First-principles data

| crystal | symmetry | case | functional | remark | result |
|---|---|---|---|---|---|
| reconstructed clean m-HfO2(001) surface, subsequently with S substituted for O at 0.9 nm⁻² | - | recoil ejection of HfS from the surface, outward normal recoil on the HfS moiety as a whole, bridging ligands shared with neighbours included, surface coordination 5 Hf-O/2 S-Hf, Hf 0.88 Å down from the highest atom, 1.06 nm² surface cell, 0 K | r2SCAN+rVV10 on r2SCAN geometries | not checked against measurements | single-point removal energy of neutral HfS with no geometry optimization 23.82 eV |
| 4H-SiC | - | C–Ti complex (C_i–Ti_Si), 4H polytype, charge +1, spin 1/2, on the quasi-cubic site of Si, about Cs symmetry, nucleus: C with 1 C at 1.29 Å, 2 Si at 1.89 Å and 1 Ti at 2.31 Å, with the most spin | r2SCAN on HSE06 geometries | this charge is never the stable one | Voronoi spin population of the atom 0.298 electrons |
| cubic Y2O3 | Ia-3 | Zn on Y's site, charge +2, spin 3/2, on the Y site with 6 O at a mean 2.28 Å, about C3 symmetry, nucleus: O with 3 Y at 2.30 to 2.39 Å, with the most spin, mean of 3 alike | r2SCAN on HSE06 geometries | a lower, rearranged state exists; the ground state is unsure; in a test radical the isotropic part was over 25% off the all-electron value | ¹⁷O A_iso -27.3 MHz; electron–nuclear dipolar coupling constant T for ¹⁷O (A∥ = A_iso + 2T) -36.5 MHz |
| GaN(0001) with OH on 75% and H2O on 25% of the top-layer Ga atoms | - | reaction O-H* + AlMe3 → O-AlMe2* + CH4 (first ligand exchange), in-plane supercell area 1.05 nm² | rev-vdW-DF2//r2SCAN+rVV10 | r2SCAN+rVV10 missed its lab check on barriers; the polar slab has an unscreened field | apparent activation energy (TS relative to the separated reactants) -0.79 eV; Ea,rev (from adsorbed products) 1.98 eV |
| amorphous In-Ga-Zn oxide (In:Ga:Zn = 1:4:1) | - | O atom (bonded to 2 In and 1 Ga; to 2 In and 2 Ga without the defect; 2.84 Å from the defect) at interstitial H (charge -1; as H on metal; nearest metals Ga at 1.8 Å, In at 1.9 Å, Ga at 2.2 Å, Ga at 3.2 Å and Ga at 3.3 Å) | DFT (r2SCAN) | such values missed their lab check; a learned potential made the glass; usually not the lowest form at this charge; includes a lasting rearrangement of the glass | ¹⁷O quadrupole coupling constant (C_Q) 4.63 MHz; electric field gradient asymmetry parameter 0.47 |
| oxygen-vacancy–chlorine complex near the interface of an amorphous HfO2 film on amorphous SiO2 | - | 0.3 Å from interface 1 on the amorphous HfO2 side | hybrid DFT (HSE06) | one site in one model; a metastable level; this method missed its lab check | (+1/0) charge transition level above the VBM of amorphous HfO2 4.92 eV; (0/-1) charge transition level above the VBM of amorphous HfO2 2.83 eV |
| hydroxylated hexagonal-phase La2O3 (0001) (OH coverage = 10.0 nm⁻²) | - | reaction O-Zr(NEtMe)3* + H2O → O-Zr(NEtMe)2(OH)* + HNEtMe (co-reactant's ligand exchange; following O-H* + Zr(NEtMe)4 → O-Zr(NEtMe)3* + HNEtMe; the grafted Zr is bonded to one O and one OH of the surface), in-plane supercell area 1.20 nm² | HSE06-D3(BJ)//r2SCAN+rVV10 | not checked against measurements | E_ads of the unreacted molecule (negative = bound) -0.85 eV; reaction energy after desorption of the gaseous product, relative to the separated reactants -0.12 eV; pre-desorption reaction energy, from separated reactants to adsorbed products -1.34 eV; energy required to desorb the gaseous product 1.22 eV |
| a-In-Ga-O (cation ratio In:Ga = 1:1) | - | In atom (with a share of the trapped electrons; neighbours O at 2.02, 2.09 and 2.23 Å; nearest metal Ga at 2.69 Å; 1.57 Å from the defect) at an O vacancy holding one H (charge -1; as H on metal; the missing O was bonded to 3 In and 1 Ga; nearest metals In at 1.6 Å, Ga at 1.7 Å, In at 2.4 Å, In at 2.4 Å and Ga at 3.6 Å) | r2SCAN ΔSCF | not checked against measurements; a learned potential made the glass; metals trap two of the electrons, and in HSE06 such forms are almost never as stable as charge +1; without the cell's charged background, about 0.2 eV higher per unit of positive charge | In 3d core-level binding energy shift relative to the In average in the defect-free film -0.13 eV |
| (101) surface of α-cristobalite SiO2 with 4.9 Q³ silanols/nm² | - | band of the symmetric Hf-N stretch of N bonded to two C and Hf (mixed with the rock of CH3 bonded to N; symmetric N-C stretch of CH3 bonded to N; one mode per cell) at the reacting site after the step Zn-O-H* + Hf(NMe2)4 → Zn-O-Hf(NMe2)3* + HNMe2 (earlier: ZnMe2 binds at O-H and loses Me as CH4, then H2O replaces the grafted group's Me with OH, releasing CH4), 1.6 nm² per periodic cell | rev-vdW-DF2 | such values missed their lab check in r2SCAN+rVV10; the product may have lower forms | wave number (harmonic) 521 cm⁻¹ |
| lone yttrium atom on a free-standing one-layer h-BN membrane with a 21.8° pentagon/heptagon tilt grain boundary of the N-N bonded type | - | - | r2SCAN+rVV10 | this method missed its lab check | depth of the deepest binding site below the free-atom energy (positive if bound) 3.79 eV; adsorption energy at the most stable site relative to bulk Y, negative if more stable than the bulk 0.54 eV; energy at the most stable site relative to an adatom on the pristine sheet -3.18 eV |
| CH3CH(CH3)OH* on Br-precovered Mo(110), 5.3 Br nm⁻² | - | slab cell with a surface area of 1.12 nm² | rev-vdW-DF2 | the layer rearranges into a higher form than its reference, and a lower one may exist | Bader charge on the adsorbate (net) 0.01 e; adsorption-induced work function change -0.60 eV; highest-frequency harmonic mode of the adsorbate 3461 cm⁻¹ |
| (Zn, Zr)-codoped w-GaN with Zn on 8.33% and Zr on 8.33% of cation sites | - | biaxially strained (0%) (0001) film, single Ga40Zn4Zr4N48 SQS, coherent polarization reversal through the layered hexagonal phase | DFT (PBEsol) | not checked against measurements | switching barrier Eb 423.5 meV per formula unit; reaction energy of polarization switching, E_final − E_initial, without dopant rearrangement -0.1 meV per formula unit; Psp (half the switching charge along c) 126.6 μC/cm² |
| AlN (10-10) bearing one OH on every topmost Al atom and one H on every topmost N atom | - | recoil ejection of N from the surface, N bonded to 4 Al atoms of the slab and 3.08 Å lower than the highest atom, initial velocity along the outward normal, 0.93 nm² supercell, T = 0 K | r2SCAN molecular dynamics | not checked against measurements | estimated outward kinetic energy Ek retained by the nitrogen atom after ejection by a recoil of 19.19 eV 1.67 eV; estimated outward kinetic energy Ek retained by the nitrogen atom after ejection by a recoil of 20.95 eV 3.34 eV |
| In_P near the Al2O3/InP(001) interface with In termination of the InP | - | 4.7 Å into the InP from interface 2, the lower cation-terminated (001) face of InP against Al2O3, at a site bonded to 4 In | DFT (r2SCAN) | one site in one model; a metastable level in HSE06; includes a wider rearrangement of the stack; not converged with the cell's size; the same calculation in HSE06 missed its lab check | thermodynamic charge-state transition energy (+3/+1) from the valence band top of InP 0.18 eV |
| HCOOH adsorbed on Ru(0001) precovered with 1.3 (Cp) per nm² | - | 1.59 nm² cell | rev-vdW-DF2 | this method missed its lab check on clean surfaces; the clean surface's cell may differ in width | adsorption energy difference from the bare surface (positive if weaker) 0.01 eV |
| zero-bias junction of w-ZnO(0001) with O-terminated IrO2(101) on both sides | - | 8 cation planes thick, rutile IrO2 strained to fit the film, abrupt single-domain model | RPBE on r2SCAN+rVV10 geometries | the same calculation in HSE06 missed its lab check; sensitive to spin; a band edge is near the Fermi level in r2SCAN+rVV10, so carriers may spill into the film | Φn (P pointing away from the interface) 0.48 eV; electron barrier height for polarization directed toward the interface -0.16 eV; Φp (P pointing away from the interface) 0.44 eV; hole injection barrier at the electrode to which the polarization points 1.08 eV |